Computed values

Crystal	Symmetry	Theory	Remark	E$_{f}$ [eV per atom]
Li$_{3}$TaNb$_{2}$Co$_{3}$Al$_{3}$	P1	SevenNet-0 (machine-learned potential)	-	-0.2
Ca$_{2}$CdAsBi	Cmc2$_{1}$	DFT-LDA	doubtful: it includes the strain energy of another functional's geometry	-0.9
Au$_{5}$GaP	P4/mmm	r2SCAN meta-GGA	-	0.1
VFeCoPt	Pmmm	DFT (PBEsol)	doubtful	-0.3
SnSc$_{2}$Se$_{2}$Te$_{2}$	Imm2	GAM	doubtful: it includes the strain energy of another functional's geometry	-0.6
Cu2SiSe3	Cc	DFT (PBEsol)	-	-0.3
VRu5	Cmmm	MACE-MPA-0 (machine-learned potential)	-	0.0
InGa$_{2}$Al$_{3}$N$_{6}$	P3m1	r2SCAN meta-GGA	-	-1.0
BaMoF$_{6}$	R$\bar{3}$	r2SCAN meta-GGA	doubtful: it includes the strain energy of another functional's geometry	-3.3
V3SbRh12	Im-3m	PET-MAD-S 1.6 (machine-learned potential)	-	-0.4
CsKSnF6	P312	r2SCAN meta-GGA	-	-3.0
Hf3B2	P4/mbm	HSE06 hybrid DFT	doubtful: it includes the strain energy of another functional's geometry	-0.4